{"formula": "C substituting for Si close to the interface between SiO2 and 4H-SiC(1-100)", "case": "2.0 Å into the 4H-SiC from interface 1, at a site bonded to 4 C", "xc": "HISS", "remark": "one site in one model; one charge is only metastable; includes a wider rearrangement of the stack; the same calculation in HSE06 missed its lab check", "thermodynamic transition level ε(+2/+1) relative to the 4H-SiC valence band maximum [eV]": -0.91}